Computed values

Crystal	Space group	System	Functional	Density of states within about 0.4 eV of the Fermi level [states/eV per atom]	Largest spin moment on one atom [μB]	Spin polarisation near the Fermi level [%]
NbRhNi₄	F4̄3m	neutral Nb monovacancy, simulation box of 24 atoms	GGA-PBEsol	1.548	0.006	-6.56